Simulation summary

Formula & Space group & Method & Result \\
\hline
C6H4B2Cl6N2Se & C2/c, #15 & r2SCAN + spin-orbit coupling & valence spin splitting 0.00 meV; valence spin splitting coefficient α 0.00 eV Å; conduction spin splitting 0.00 meV; conduction spin splitting coefficient α 0.00 eV Å \\
Ba5Ga5Pb & P-6m2 & DFT-r2SCAN & resistivity times mean free path along worst axis 58.2 ×10⁻¹⁶ Ω m² \\
LiVSeS & P63mc, #186 & DFT-r2SCAN & quadrupole coupling size (S) 3.96 MHz; highest NQR line (S) 1.98 MHz \\
Ti2Fe2IrPtGa2 & P-4m2, #115 & DFT-r2SCAN & log moment slope with log volume 2.99; hydrostatic bulk modulus 181 GPa \\